DFT results

1. the reaction Ru(Me-amd)* → Ru(CH3NC(CH3)NCH2)* + H* on Ru(0001), Me-amd: N,N'-dimethylacetamidinate: RPBE//rev-vdW-DF2 activation energy from the adsorbed reactant 0.65 eV
2. the reaction SiF3* → SiF2* + F* on Mo(110): RPBE//rev-vdW-DF2 activation energy from the adsorbed reactant 0.66 eV
3. transfer of one H atom from adsorbed C6H6 to the Rh(211) surface to leave adsorbed cyclo[CCHCHCHCHCH]: r2SCAN+rVV10//rev-vdW-DF2 (remark: the same calculation in rev-vdW-DF2 missed its lab check; the slab's lower magnetic state isn't used) activation energy from the adsorbed reactant 0.78 eV, ETS relative to the gas-phase reactant -2.17 eV